Computed values

* α-aluminum(III) oxide (space group R-3c, no. 167), complex of zirconium replacing aluminum and gallium replacing aluminum, charge 0, spin 1/2, about C1 symmetry, nucleus: Zr with 6 O at 2.00 to 2.19 Å, part of the defect and with the most spin: PBEsol on HSE06 geometries (remark: hardly checked against measurements for such a metal; this charge is never the stable one; the orbital term is left out, and may be large; the isotropic part lacks core polarization) anisotropic component (A∥ − A_iso)/2 of the ⁹¹Zr hyperfine tensor 27.7 MHz
* HfZrO4 (hafnium zirconate) (space group Pc, no. 7), complex of nitrogen replacing oxygen and fluorine replacing oxygen, polar orthorhombic phase, Hf and Zr in alternate (001) planes, charge -1, spin 1/2, on the O site with 1 Hf and 2 Zr at a mean 2.11 Å and the O site with 2 Hf and 2 Zr at a mean 2.19 Å, about C1 symmetry, nucleus: Zr with 7 O at 2.08 to 2.21 Å, 3.31 Å from the atom with the most spin: PBEsol on HSE06 geometries (remark: hardly checked against measurements for such a metal; the orbital term is left out, and may be large; the isotropic part lacks core polarization) anisotropic component (A∥ − A_iso)/2 of the ⁹¹Zr hyperfine tensor -4.79 MHz
* baddeleyite (zirconium(IV) oxide), complex of strontium replacing zirconium and nitrogen replacing oxygen, charge +2, spin 1/2, on the O site with 3 Zr at a mean 2.09 Å, about C1 symmetry, nucleus: Zr with 7 O at 2.01 to 2.32 Å and 1 N at 2.63 Å, 2.63 Å from the atom with the most spin: DD-PBE0 on HSE06 geometries (remark: the isotropic part lacks core polarization) anisotropic component (A∥ − A_iso)/2 of the ⁹¹Zr hyperfine tensor -1.07 MHz
* w-aluminium nitride, complex of a nitrogen monovacancy and zirconium replacing aluminum, charge 0, spin 1, about Cs symmetry, nucleus: Zr with 4 N at 2.10 to 2.86 Å, part of the defect and with the most spin: HSE (remark: hardly checked against measurements for such a metal; the orbital term is left out, and may be large; the isotropic part lacks core polarization) anisotropic component (A∥ − A_iso)/2 of the ⁹¹Zr hyperfine tensor -6.88 MHz